First-principles data

Q: What does r2SCAN meta-GGA give for Ti4V2PdAu (Pm)?
A: The near-Fermi-level density of states (DOS, window half-width ≈ 0.4 eV) is 0.937 states/eV per atom and the enthalpy of mixing ΔH_mix from the Ama2 end members Ti2VAu and Ti2VPd is -0.148 meV per atom.

Task: estimate the MS-PBEl result for L12 TaIr3 (Pm-3m).
Answer: near-Fermi-level density of states (DOS, window half-width ≈ 0.4 eV) 0.395 states/eV per atom

Q: What does DFT (PBEsol) give for C substituting for N (site 2 of 4) in HfZr7N8 (P-6m2) (4.17% C)?
A: The near-Fermi-level density of states (DOS, window half-width ≈ 0.4 eV) is 0.265 states/eV per atom.

Q: What does DFT (PBEsol) give for W substituting for Cr in La2CrAl3 (P63/mmc) (1 in 6)?
A: The near-Fermi-level density of states (DOS, window half-width ≈ 0.4 eV) is 0.709 states/eV per atom, the spin polarization near the Fermi level is -14.14 %, the net μ_spin per cell is 12.63 Bohr magnetons and the max. atomic spin moment ms is 2.969 Bohr magnetons.

Q: What does r²SCAN+SOC give for Au at the Si position in hexagonal BaSi2 (P6/mmm) (substituted fraction x = 1/24) (remark: doubtful: the cells may differ in a second way, such as a distortion that only some of them made, so their differences needn't come from the stated change)?
A: The near-Fermi-level density of states (DOS, window half-width ≈ 0.4 eV) is 0.442 states/eV per atom.

Task: estimate the HISS result for Bi at the Ta position in tetragonal TiTaW6 (P4/mmm) (substituted fraction x = 1/4).
Answer: near-Fermi-level density of states (DOS, window half-width ≈ 0.4 eV) 0.422 states/eV per atom

Task: estimate the DFT-LDA result for Hf6FeGe2 (P31m).
Answer: near-Fermi-level density of states (DOS, window half-width ≈ 0.4 eV) 0.982 states/eV per atom

Task: estimate the vdW-DF-cx result for rhombohedral MgY2Ni9 (R3m).
Answer: near-Fermi-level density of states (DOS, window half-width ≈ 0.4 eV) 1.085 states/eV per atom, spin polarization near the Fermi level -1.24 % and max. atomic spin moment ms 0.018 Bohr magnetons

Q: What does DFT-LDA give for tetragonal Hf2Zr3NbN6 (P4mm)?
A: The near-Fermi-level density of states (DOS, window half-width ≈ 0.4 eV) is 0.345 states/eV per atom.

Q: What does HISS give for a neutral Ba vacancy (next to 10 Ba and 2 Ca) in Ba7Ca (Fm-3m) (32-atom cell)?
A: The near-Fermi-level density of states (DOS, window half-width ≈ 0.4 eV) is 1.404 states/eV per atom.

Q: What does DFT-LDA give for monoclinic GaB2As2Sb (Cm)?
A: The near-Fermi-level density of states (DOS, window half-width ≈ 0.4 eV) is 0.116 states/eV per atom.

Q: What does DFT (PBEsol) give for Ti2TaNbRu2Al10 (I4/mmm)?
A: The near-Fermi-level density of states (DOS, window half-width ≈ 0.4 eV) is 0.644 states/eV per atom and the enthalpy of mixing ΔH_mix from the P4/mmm end members TiTaRuAl5 and TiNbRuAl5 is -0.221 meV per atom.

Task: estimate the OFR2 result for monoclinic Cu6As2PS7 (Pm) (large pair separation).
Answer: near-Fermi-level density of states (DOS, window half-width ≈ 0.4 eV) 0.326 states/eV per atom

Task: estimate the rMS-RPBEl result for tetragonal Zr2Ti2PdAu (I-4m2).
Answer: near-Fermi-level density of states (DOS, window half-width ≈ 0.4 eV) 0.735 states/eV per atom and enthalpy of mixing ΔH_mix from the P4/mmm end members Zr4PdAu and Ti4PdAu 37.56 meV per atom

Q: What does rMS-RPBEl give for a neutral Cu vacancy (site 5 of 6) in monoclinic ordered Mg0.75Zn0.25Cu2 (Cm) (simulation box of 36 atoms)?
A: The near-Fermi-level density of states (DOS, window half-width ≈ 0.4 eV) is 0.358 states/eV per atom.

Task: estimate the HSE06 hybrid DFT result for a neutral Ga vacancy (5-fold site) in tetragonal Ba2CuGa3Al4 (P-4m2) (simulation box of 30 atoms).
Answer: near-Fermi-level density of states (DOS, window half-width ≈ 0.4 eV) 0.302 states/eV per atom

Q: What does DFT (PBEsol) give for Cu substituting for Cr in Hf2Mo3Cr (R-3m) (1 in 4)?
A: The near-Fermi-level density of states (DOS, window half-width ≈ 0.4 eV) is 0.760 states/eV per atom.

Q: What does LAK give for CuRe2Co3Si3 (Amm2)?
A: The near-Fermi-level density of states (DOS, window half-width ≈ 0.4 eV) is 0.844 states/eV per atom.

Task: estimate the revTPSS result for Mn at the W position (14-fold site) in cubic TaW7 (Pm-3) (dopant: Mn, 7.14%).
Answer: near-Fermi-level density of states (DOS, window half-width ≈ 0.4 eV) 0.559 states/eV per atom

Q: What does r²SCAN+D3(BJ) give for D019 Ti3Sn?
A: The near-Fermi-level density of states (DOS, window half-width ≈ 0.4 eV) is 1.079 states/eV per atom.

Task: estimate the r2SCAN meta-GGA result for In at the Zn position in hexagonal LaZnSi (P6_3/mmc) (substituted fraction x = 1/12).
Answer: near-Fermi-level density of states (DOS, window half-width ≈ 0.4 eV) 0.531 states/eV per atom

Q: What does HISS give for CsCl-type RuSi (Pm-3m)?
A: The near-Fermi-level density of states (DOS, window half-width ≈ 0.4 eV) is 0.101 states/eV per atom.

Task: estimate the BEEF-vdW result for rhombohedral Zr6BI12 (R-3).
Answer: near-Fermi-level density of states (DOS, window half-width ≈ 0.4 eV) 0.178 states/eV per atom

Q: What does HISS give for tetragonal WRuNi2 (I-4m2)?
A: The near-Fermi-level density of states (DOS, window half-width ≈ 0.4 eV) is 0.440 states/eV per atom.

Task: estimate the r²SCAN+D3(BJ)-ATM result for In at the Pd position in orthorhombic Ba4PdAg3 (Pmm2) (substituted fraction x = 1/4).
Answer: near-Fermi-level density of states (DOS, window half-width ≈ 0.4 eV) 0.691 states/eV per atom

Q: What does DFT (PBEsol) give for Cu at the Cd position (site 3 of 4) in tetragonal ordered Cd0.875Zn0.125O (P4/mmm) (substituted fraction x = 1/14) (remark: doubtful: two programs disagree under PBEsol)?
A: The near-Fermi-level density of states (DOS, window half-width ≈ 0.4 eV) is 0.104 states/eV per atom, the net μ_spin per cell is 1.172 Bohr magnetons and the max. atomic spin moment ms is 0.620 Bohr magnetons.

Q: What does HSE06 hybrid DFT give for Pb at the Sb position in tetragonal Ti3Sb (I4/mmm) (substituted fraction x = 1/9)?
A: The near-Fermi-level density of states (DOS, window half-width ≈ 0.4 eV) is 0.581 states/eV per atom, the spin polarization near the Fermi level is 14.23 %, the net μ_spin per cell is 5.564 Bohr magnetons and the max. atomic spin moment ms is 1.341 Bohr magnetons.

Task: estimate the AM05 result for a neutral N interstitial in HfRu2FeC (P4/mmm) (30-atom cell).
Answer: near-Fermi-level density of states (DOS, window half-width ≈ 0.4 eV) 0.562 states/eV per atom

Task: estimate the rSCAN result for Ta2Mo2Si2BC5 (P3m1) (far pair).
Answer: near-Fermi-level density of states (DOS, window half-width ≈ 0.4 eV) 0.452 states/eV per atom

Q: What does r2SCAN meta-GGA give for URuGa5 (P4/mmm) (remark: not the ground state)?
A: The near-Fermi-level density of states (DOS, window half-width ≈ 0.4 eV) is 0.628 states/eV per atom, the spin polarization near the Fermi level is 30.14 % and the max. atomic spin moment ms is 2.037 Bohr magnetons.

Task: estimate the HSE06 hybrid DFT result for Hf3Co2Ni2Si5 (Pmm2).
Answer: near-Fermi-level density of states (DOS, window half-width ≈ 0.4 eV) 0.381 states/eV per atom

Q: What does DFT (PBEsol) give for monoclinic In6Ga (C2/m)?
A: The near-Fermi-level density of states (DOS, window half-width ≈ 0.4 eV) is 0.393 states/eV per atom.